Within r2SCAN+rVV10, a B atom (in B2H6; bonded to 3 H, and to O of the surface) of reacted B2H6 (rearranged) on hydroxylated monoclinic HfO2(001), with 7.6 bridging OH per nm² (coverage 0.95 per nm²) (remark: other products may be lower) is found to have a min. B-H bond distance of 1.20 Å, a maximum bond distance r_max(B–H) of 1.35 Å, an adsorbate–surface B–O bond length of 1.46 Å and a height h above the top non-H atom of the adsorbate-free slab of 1.2 Å.